| Crystal | Case | Method | Remark | NQCC C_Q for ¹⁷O [MHz] |
|---|---|---|---|---|
| low-density a-InGaZnO4 model with ρ = 5.53 g·cm⁻³ | O atom (bonded to 1 In and 2 Ga; 3.88 Å from the defect) at an O vacancy (charge 0; the missing O was bonded to 3 In and 1 Zn; nearest metals In at 1.7 Å, Zn at 2.0 Å, In at 2.5 Å, In at 2.9 Å and In at 2.9 Å) | HSE06 on r²SCAN geometries | such values missed their lab check; a learned potential made the glass | 6.33 |